non-crystalline InGaZnO4, In atom (bonded to 5 O; 2.71 Å from the defect) at an O vacancy holding two H (charge +2; as one H on metal and a hydroxyl; the missing O was bonded to 2 In, 1 Ga and 1 Zn; nearest metals Ga at 2.0 Å, In at 2.2 Å, Zn at 2.5 Å, In at 2.5 Å and Zn at 3.2 Å); r2SCAN (remark: not checked against measurements; a learned potential made the glass; without the cell's charged background, about 0.2 eV higher per unit of positive charge; with the core hole its sign may differ); initial-state In 1s binding-energy shift (relative to its element's mean in the defect-free film): 0.41 eV; initial-state In 1s binding-energy shift (relative to the same atom without the defect): 0.41 eV
amorphous In-Ga-Zn oxide (In:Ga:Zn = 10:1:1), In atom (neighbours O at 2.01, 2.05, 2.08, 2.26 and 2.34 Å; nearest metal In at 3.27 Å; 2.51 Å from the defect) at an O vacancy (charge +2; the missing O was bonded to 3 In and 1 Zn; nearest metals In at 2.5 Å, In at 2.5 Å, In at 2.6 Å, Zn at 2.7 Å and In at 3.3 Å); r2SCAN (remark: not checked against measurements; a learned potential made the glass; without the cell's charged background, about 0.2 eV higher per unit of positive charge; with the core hole its sign may differ); initial-state In 1s binding-energy shift (relative to its element's mean in the defect-free film): 0.14 eV; initial-state In 1s binding-energy shift (relative to the same atom without the defect): 0.30 eV
amorphous multicomponent oxide with In, Ga and Zn cations in a mole ratio of 2:1:1, In atom (bonded to 6 O; 3.87 Å from the defect) (the lower in shift of 2 such) at an O vacancy holding two H (charge 0; as two H on metals; the missing O was bonded to 2 In and 2 Zn; nearest metals Zn at 2.0 Å, In at 2.1 Å, In at 2.2 Å, Zn at 2.5 Å and Zn at 3.4 Å); r2SCAN (remark: not checked against measurements; a learned potential made the glass; with the core hole its sign may differ); initial-state In 1s binding-energy shift (relative to its element's mean in the defect-free film): 0.00 eV; initial-state In 1s binding-energy shift (relative to the same atom without the defect): 0.12 eV
amorphous multicomponent oxide with In, Ga and Zn cations in a mole ratio of 4:2:3, In atom (bonded to 5 O; 3.12 Å from the defect) at interstitial H (charge -1; as H on metal; nearest metals Zn at 1.7 Å, In at 2.0 Å, Ga at 2.5 Å, Zn at 3.0 Å and In at 3.1 Å); r2SCAN (remark: not checked against measurements; a learned potential made the glass; usually not the lowest form at this charge; includes a lasting rearrangement of the glass; without the cell's charged background, about 0.2 eV higher per unit of positive charge; with the core hole its sign may differ); initial-state In 1s binding-energy shift (relative to its element's mean in the defect-free film): -0.01 eV; initial-state In 1s binding-energy shift (relative to the same atom without the defect): -0.14 eV
a-InZnO (In:Zn = 1:2), In atom (bonded to 6 O; 3.40 Å from the defect) at an O vacancy holding two H (charge 0; as two H on metals; the missing O was bonded to 4 In; nearest metals In at 2.3 Å, In at 2.6 Å, In at 2.6 Å, In at 2.8 Å and Zn at 3.0 Å); r2SCAN (remark: not checked against measurements; a learned potential made the glass; with the core hole its sign may differ); initial-state In 1s binding-energy shift (relative to its element's mean in the defect-free film): -0.17 eV; initial-state In 1s binding-energy shift (relative to the same atom without the defect): -0.16 eV
amorphous multicomponent oxide with In, Ga and Zn cations in a mole ratio of 5:1:6, In atom (bonded to 5 O; 3.29 Å from the defect) at interstitial H (charge +1; as a hydroxyl; nearest metals Zn at 2.5 Å, Zn at 2.6 Å, In at 2.7 Å, In at 3.0 Å and Zn at 3.3 Å); r2SCAN (remark: not checked against measurements; a learned potential made the glass; without the cell's charged background, about 0.2 eV higher per unit of positive charge; with the core hole its sign may differ); initial-state In 1s binding-energy shift (relative to its element's mean in the defect-free film): -0.02 eV; initial-state In 1s binding-energy shift (relative to the same atom without the defect): 0.08 eV